formula	symmetry	case	functional	result	experimental value
B6Mn23	Fm-3m	-	r2SCAN	shear modulus 99 GPa; Young's modulus 225 GPa	-
B3Fe7	P63mc	(20-21) slab	r2SCAN	surface energy 2.71 J/m²	-
D03 Fe3Ga	-	(331) slab	r2SCAN	work function 4.32 eV	-
CdNiO2	R-3m	-	r2SCAN+U	gain of a spin spiral over the lowest collinear order 0.8 meV per magnetic atom; twist of the spin spiral 240 ° per nm; period of the spin spiral 15 Å; angle from collinear of the spiral's nearest spins that turn 75 °	-
O3Pt2	P2/m	-	r2SCAN	volume 11.6 Å³ per atom	-
N6W5	P63/mcm	without spin polarization	r2SCAN	volume 10.5 Å³ per atom	-
Cu2IrO5Sr2	I4/mmm	-	r2SCAN	largest atomic moment 0.66 μB; magnetisation 0.00 T; size of the spin polarisation at Fermi level 0.00 %; lead of parallel spins over the best other order -9 meV per magnetic atom	-
calcite-type CMgO3	-	-	r2SCAN+rVV10	bulk modulus 122 GPa	bulk modulus = 113.8 GPa (calcite type, 298 K, adiabatic, Hill average of single-crystal stiffnesses, ultrasonic pulse)
ErMn2Si2	I4/mmm	-	r2SCAN	shear modulus 90 GPa; Young's modulus 220 GPa	-
Tl5PbSi3	Cmce	-	r2SCAN	volume 26.9 Å³ per atom	-
GaI6Re	P-1	-	r2SCAN+rVV10	density 4.97 g/cm³; energy above competing phases 33 meV/atom; cohesive energy 2.74 eV/atom	-
Ga2LuNiS5	P3m1	double counting: fixed, bands: pbesol, kelvin: 600	PBEsol+DMFT at 600 K with a fixed double counting, paramagnetic	paramagnet's gap by DMFT 0.0 eV; mass enhancement by DMFT 4.18; electronic heat capacity coefficient γ by DMFT, per formula unit 40.8 mJ/(mol K²); paramagnet's largest lasting local moment along one axis by DMFT 0.71 μB; largest instantaneous local moment along one axis by DMFT 1.05 μB	-
Cu2NbO3	P6/mmm	-	r2SCAN	formation energy -1.58 eV per atom	-
Ti2V3P5	Pmma	-	r2SCAN+rVV10	magnetic moment 0.00 μB per atom	-
NiMn2Te4	P21/c	-	r2SCAN+rVV10	shear modulus 15 GPa; Young's modulus 36 GPa	-
Ni2Pd3	P4/nmm	-	PBEsol+DMFT at 600 K with a fixed double counting	magnetic ions' share of the states at the poorer edge of the gap by DMFT, taken as 0 if there is no gap or a wide band sets it 0.00 %	-
GaO4YZn	P-1	-	r2SCAN	calculated band gap 2.21 eV	-
CaGeMnO4	Pnma	-	r2SCAN+U+rVV10	volume 13.3 Å³ per atom	-
O3Ti2	Fddd	(103) slab	r2SCAN	work function 2.95 eV	O3Ti2 (R-3c): work function = 3.9 eV (single crystal, (10-12) face, UHV cleaved)
Ca3La2N4	C2/m	no spin	r2SCAN	formation energy -1.14 eV per atom	-
RhSbSi	P21	without spin polarization	r2SCAN+rVV10	formation energy -0.52 eV per atom	-
S4SnTe	P2/c	-	r2SCAN+rVV10	volume 24.0 Å³ per atom	-
C2Ta2W	P4/nmm	-	r2SCAN	volume 12.2 Å³ per atom	-
At2Zn	P-3m1	(0001) slab	r2SCAN	surface energy 0.03 J/m²	-